{"formula": "monoclinic HfO2", "sg": "P21/c", "case": "Si on Hf's site next to Si on Hf's site", "xc": "r²SCAN", "metastable charge-state transition level (-1/0) referenced to the VBM [eV]": 4.08, "metastable charge-state transition level (-2/-1) referenced to the VBM [eV]": 4.05, "metastable charge-state transition level (-3/-2) referenced to the VBM [eV]": 4.76}